- Au3AgCu2 [P4/mmm]: HSE06 cell volume per atom 15.7 Å³ per atom
- monoclinic K3Sc3Se2STe3 [Cm, No. 8], uniaxial strain ε = -0.8% along [100]: HSE06 calculated minimum direct band gap 2.308 eV
- AlB2 [P6/mmm], +1.2% uniaxial strain along [11-20]: r2SCAN unit-cell parameter c 3.264 Å, ρ 3.152 g/cm³, ⟨d_NN⟩ 1.943 Å, minimum distance from B to its nearest neighbors 1.727 Å, largest B–ligand distance in the first coordination shell 1.743 Å, strain averaged over the two transverse directions -0.055 % [experiment: unstrained AlB2 (P6/mmm): density 3.2 g/cm³ (specific gravity); unstrained AlB2 (hexagonal, P6/mmm): c = 3.252 Å]
- orthorhombic Zn2Hf2BiSb [Imma, No. 74]: BEEF-vdW (remark: doubtful: it includes the strain energy of another functional's geometry) heat of formation -0.22 eV per atom
- monoclinic SrIrZn2 [Cm, No. 8]: r2SCAN+rVV10 cell volume per atom 21.7 Å³ per atom
- trigonal Sr3Cu2Mg2P4 [P-3m1, No. 164]: HSE06 (remark: without LO-TO splitting) highest Γ-point phonon frequency 347 cm-1
- TaPd5 [Cmmm], +1.6% biaxial strain in the (010) plane: PBEsol cell volume per atom 15.0 Å³ per atom
- rhombohedral ordered Sn0.25Si0.25Ge0.5 [R3m, No. 160]: AM05 cell volume per atom 25.3 Å³ per atom